First-principles data

Calculations on the band of the bend of OH bonded to Zn (one mode per cell) at the reacting site before the step Zn-O-H* + Hf(NMe2)4 → Zn-O-Hf(NMe2)3* + HNMe2 (earlier: ZnMe2 binds at O-H and loses Me as CH4, then H2O replaces the grafted group's Me with OH, releasing CH4) on OH-terminated α-cristobalite SiO2(101) with 4.9 single Si-OH groups per nm² (computational cell 1.6 nm² in area) with r2SCAN+rVV10 (remark: such values missed their lab check in r2SCAN+rVV10) yield an ω_harm of 792 cm-1 and a vibrational wavenumber in the harmonic approximation with hydrogen exchanged for deuterium of 593 cm-1.